Task: estimate the r2SCAN result for the (11-20) facet of RbMnVCl6 (P312) (film thickness 9.5 Å) (remark: doubtful: the cells may differ in a second way, such as a distortion that only some of them made, so their differences needn't come from the stated change).
Answer: electron affinity 5.79 eV

Q: What does r2SCAN+SOC give for the (010) facet of Cu2HgSiSeTe3 (Cm) (film thickness 4.3 Å) (remark: doubtful: the cells may differ in a second way, such as a distortion that only some of them made, so their differences needn't come from the stated change)?
A: The electron affinity is 4.42 eV.

Q: What does HSE06 give for the (010) facet of GaTaO4 (Pna21) (film thickness 9.3 Å)?
A: The electron affinity is 4.24 eV.

Q: What does r2SCAN give for the (100) surface of Ag2SiSe3 (Cmc21) (6.0 Å film)?
A: The electron affinity is 3.77 eV.

Q: What does SG4 give for the (001) facet of CaPb4S5 (Immm) (film thickness 10.4 Å)?
A: The electron affinity is 3.60 eV.

Task: estimate the r2SCAN result for a (001) film of Ni2PtF8 (about 8 Å thick (on the ordered crystal's own axes), with Br for the outermost F).
Answer: electron affinity 4.87 eV

Q: What does r2SCAN+SOC give for the (010) facet of Ba2CaF6 (Immm) (film thickness 11.9 Å)?
A: The electron affinity is 2.74 eV.

Q: What does HSE06 give for the (100) facet of Cs2GeI4 (I4/mmm) (film thickness 5.8 Å)?
A: The electron affinity is 3.00 eV.

Task: estimate the PBEsol result for the (11-20) facet of CaLaAsSe (R3m) (film thickness 10.7 Å).
Answer: electron affinity 3.18 eV

Task: estimate the PBEsol result for the (11-20) facet of InGaP2 (R-3m) (film thickness 6.0 Å).
Answer: electron affinity 4.78 eV

Task: estimate the LDA result for the (11-20) facet of CdInSbS (R3m) (film thickness 8.8 Å).
Answer: electron affinity 4.26 eV

Q: What does HSE06 give for a two-dimensional structure of Ag2WSe4?
A: The electron affinity is 3.73 eV.